## CoGa3(BO3)4 in R32, (10-11) surface
DFT-r2SCAN results
remark: with the H2O split
cation-site H<sub>2</sub>O adsorption energy: -2.71 eV
adsorption energy difference (H<sub>2</sub>O minus NH<sub>3</sub>) at a metal or metalloid cation site: -0.60 eV

## TaIrGe in F-43m, cubic
DFT-r2SCAN results
formation energy from the elements: -0.7 eV atom⁻¹

## ordered NaSn<sub>0.75</sub>Ge<sub>0.25</sub>P in R3m, rhombohedral
r2SCAN+rVV10 results
formation energy from the elements: -0.3 eV atom⁻¹

## Cd<sub>2</sub>BeTe<sub>3</sub> in Cc, monoclinic
a search for surface states (r2SCAN+rVV10) results
remark: may differ on a face or cut of like energy
calculated in-gap extent of unoccupied surface states below the bulk CBM: 0.00 eV
calculated extent of occupied surface states into the band gap: 0.00 eV
calculated energy range of the band gap covered by surface states: 0.00 eV

## W2MoN3 in P4/mmm
DFT-r2SCAN results
atomic volume: 11 Å³ per atom

## Sc3O4F in Cmc21
DFT-HSE06 results
calculated band gap: 6.5 eV

## AuVO3 in Pbcm
DFT-HSE06 results
calculated band gap: 1.0 eV

## SrSnN2 in R-3m
r2SCAN+rVV10 results
formation energy from the elements: -0.5 eV atom⁻¹

## SrY<sub>2</sub>Zr<sub>6</sub>N<sub>9</sub> in C2/m, monoclinic, compare: mixture
DFT (LDA) results
V<sub>0</sub> (LDA): 12.49 Å³ per atom
energy of formation ΔE<sub>f</sub> (DFT-LDA): -2.026 eV atom⁻¹

## Ti<sub>3</sub>B<sub>5</sub>O in P-3m1, trigonal, (0001)-oriented surface
DFT-r2SCAN results
surface energy γ: 0.0 J m-2

## NaTl<sub>2</sub>Cd(PO<sub>4</sub>)<sub>3</sub> in C2/c, monoclinic
r2SCAN+rVV10 results
formation energy from the elements: -2.0 eV atom⁻¹

## Y<sub>3</sub>NTe<sub>3</sub> in Pnma, orthorhombic
r2SCAN+rVV10 results
bulk modulus: 51 GPa

## alpha-ZnC<sub>2</sub>O<sub>4</sub>·2H<sub>2</sub>O
DFT-r2SCAN results
G-modulus: 15 GPa
elastic modulus: 39 GPa

## ScZr3N4 in Pm-3m
the RPA on the rivals' mixture (on r2SCAN's orbitals) results
RPA energy with respect to decomposition products: 13 meV atom⁻¹

## MnV2S3 in Immm
DFT-r2SCAN results
magnetic moment: 0.0 μ_B/atom

## SrYMgTaO6 in Pc, (010) surface
DFT-r2SCAN results
ionisation energy: 5.7 eV